{"compound": "Mg2CuIn", "space_group": "P6_3/mmc, no. 194", "method": "r²SCAN", "electronic density of states at the Fermi level N(E_F) [per eV per atom]": 0.26}
{"compound": "Sr2Pd3PtGe4", "space_group": "P-4m2, no. 115", "method": "r²SCAN", "electronic density of states at the Fermi level N(E_F) [per eV per atom]": 0.44}
{"compound": "VRhPd", "space_group": "I4mm, no. 107", "method": "r²SCAN", "electronic density of states at the Fermi level N(E_F) [per eV per atom]": 0.72}
{"compound": "Sm2AlGe3", "space_group": "Pnma, no. 62", "method": "r²SCAN", "electronic density of states at the Fermi level N(E_F) [per eV per atom]": 0.40}
{"compound": "MgHf4S8", "space_group": "C2/m", "method": "r²SCAN", "electronic density of states at the Fermi level N(E_F) [per eV per atom]": 0.33}
{"compound": "Nb12AuSn3", "space_group": "Pmmm, no. 47", "method": "r²SCAN", "electronic density of states at the Fermi level N(E_F) [per eV per atom]": 1.27}
{"compound": "Sb3AsTe3", "space_group": "R-3m, no. 166", "method": "r2SCAN+rVV10", "electronic density of states at the Fermi level N(E_F) [per eV per atom]": 0.044}
{"compound": "La2ZnAl", "space_group": "P4/mmm, no. 123", "method": "r²SCAN", "electronic density of states at the Fermi level N(E_F) [per eV per atom]": 0.96}
{"compound": "CuAgAu2", "space_group": "P4/mmm, no. 123", "method": "r²SCAN", "electronic density of states at the Fermi level N(E_F) [per eV per atom]": 0.27}
{"compound": "Rh5Ir", "space_group": "Amm2, no. 38", "method": "r²SCAN", "electronic density of states at the Fermi level N(E_F) [per eV per atom]": 1.49}
{"compound": "Sc2AlGe2", "space_group": "Immm, no. 71", "method": "r²SCAN", "electronic density of states at the Fermi level N(E_F) [per eV per atom]": 0.47}
{"compound": "Y2CoNi", "space_group": "P21/m", "method": "r²SCAN", "electronic density of states at the Fermi level N(E_F) [per eV per atom]": 0.53}
{"compound": "Cs2NpV3F12", "space_group": "C2/m, no. 12", "method": "r2SCAN+U", "electronic density of states at the Fermi level N(E_F) [per eV per atom]": 0.41}
{"compound": "Sc3MgCu4", "space_group": "R-3m, no. 166", "method": "r²SCAN", "electronic density of states at the Fermi level N(E_F) [per eV per atom]": 0.53}
{"compound": "MgTiCu4Al2", "space_group": "P4/mmm, no. 123", "method": "r²SCAN", "electronic density of states at the Fermi level N(E_F) [per eV per atom]": 0.26}
{"compound": "Pd5AgSi", "space_group": "P4/mmm, no. 123", "method": "r²SCAN", "electronic density of states at the Fermi level N(E_F) [per eV per atom]": 0.34}
{"compound": "Sc4CPSe2", "space_group": "P2/m", "method": "r²SCAN", "electronic density of states at the Fermi level N(E_F) [per eV per atom]": 0.27}
{"compound": "CrN", "space_group": "I41md", "method": "r²SCAN", "electronic density of states at the Fermi level N(E_F) [per eV per atom]": 0.23}
{"compound": "Y2CrB6", "space_group": "Pbam", "method": "r²SCAN", "electronic density of states at the Fermi level N(E_F) [per eV per atom]": 0.23}
{"compound": "La3MgC", "space_group": "Pm-3m, no. 221", "method": "r²SCAN", "electronic density of states at the Fermi level N(E_F) [per eV per atom]": 1.33}
{"compound": "EuRhTeO6", "space_group": "P-31c", "method": "r²SCAN", "electronic density of states at the Fermi level N(E_F) [per eV per atom]": 0.35}
{"compound": "Pt7Ga3", "space_group": "C2/m, no. 12", "method": "r²SCAN", "electronic density of states at the Fermi level N(E_F) [per eV per atom]": 0.34}
{"compound": "Zr6AgZn5", "space_group": "Immm, no. 71", "method": "r²SCAN", "electronic density of states at the Fermi level N(E_F) [per eV per atom]": 0.58}
{"compound": "K3CdF6", "space_group": "P2_1/c, no. 14", "method": "r²SCAN", "electronic density of states at the Fermi level N(E_F) [per eV per atom]": 0.96}